Formula  Case  Theory  Remark  Fermi level position above the In0.5Ga0.5As VBM where the stable charge state changes between +1 and 0 [eV]  Fermi level position above the In0.5Ga0.5As VBM where the stable charge state changes between +1 and -1 [eV]  Fermi level position above the In0.5Ga0.5As VBM where the stable charge state changes between 0 and -1 [eV]
F-decorated V_O near the interface between Al2O3 and In0.5Ga0.5As(110)  a-Al2O3 region, distance d = 0.3 Å from interface 1, Al2O3 on the top In0.5Ga0.5As(110) face  r²SCAN  one site in one model; one charge is only metastable; the glass itself may hold the carrier; the same calculation in HSE06 missed its lab check  0.74  0.77  0.80